Calculations on Sc4SiSe2 in #63 with DFT-r2SCAN yield a shear modulus of 39.9 GPa, a Young's modulus of 103 GPa, a Poisson ratio of 0.29, a density of 4.12 g/cm³, a hydrostatic bulk modulus of 83.3 GPa and a universal anisotropy index of 0.50.
With r2SCAN+U, we obtain for Bi2MnSnO6 in #146 a hole mass (in the ab plane) of 2.9 m_e and a hole mass (along c) of 2.5 m_e.